DFT results

crystal  system  functional  mean length of the Si atom's bonds to the host (in the top atomic layer) [Å]  mean length of the Si atom's bonds to the host (in the second atomic layer) [Å]  mean length of the Si atom's bonds to the host (in the third atomic layer) [Å]  mean length of the Si atom's bonds to the host (in the fourth atomic layer) [Å]  mean length of the Si atom's bonds to the host (in the eighth atomic layer) [Å]
H/diamond(111)  neutral Si atom on C's site, surface cell area 0.88 nm²  r²SCAN+rVV10  1.77  1.77  1.74  1.72  1.72